Calculated properties

| Formula | Space group | Case | Theory | Remark | Principal ²⁹Si hyperfine value (smallest in size) [MHz] | Principal ²⁹Si hyperfine value (middle in size) [MHz] | Principal ²⁹Si hyperfine value (largest in size) [MHz] |
|---|---|---|---|---|---|---|---|
| silicon | - | substitutional C dopant paired with interstitial F (C(Si)–F(i)), charge 0, spin 1/2, about Cs symmetry, nucleus: Si with 4 Si at 2.35 to 2.41 Å, 4.17 Å from the atom with the most spin, mean of 2 alike | HSE06 hybrid DFT | this charge is never the stable one; probably depends on the cell's size; the isotropic part lacks core polarization | -26.6 | -27.0 | -27.8 |
| 4H-silicon carbide | - | F atom occupying a C lattice site paired with a Si monovacancy (F(C)–V(Si)), 4H polytype, charge 0, spin 1/2, on the hexagonal site of C and the quasi-cubic site of Si, about C1 symmetry, nucleus: Si with 4 C at 1.83 to 1.90 Å, 1.83 Å from the atom with the most spin, the highest in isotropic coupling's size of 3 such | HSE06 hybrid DFT | the isotropic part lacks core polarization | 30.9 | 32.4 | 34.5 |
| quartz (silica) | P3221 | Zn atom occupying a Si lattice site (Zn(Si)), charge -1, spin 1/2, about C2 symmetry, nucleus: Si with 4 O at 1.58 to 1.63 Å, 1.58 Å from the atom with the most spin, mean of 2 alike | HSE06 hybrid DFT | the isotropic part lacks core polarization | 9.57 | 11.6 | 11.8 |